Computed values

According to MACE-MPA-0 (machine-learned potential), AlSc2N3 [I-4m2] (remark: doubtful: it relaxed to a cell whose proportions differ from the given one's by over 8%) has a lowest ω_opt(Γ) (< 0 if imaginary) of 195.3 cm-1. At the DFT (PBEsol) level, CdHgS2 [P3m1] shows a lowest ω_opt(Γ) (< 0 if imaginary) of 32.76 cm-1.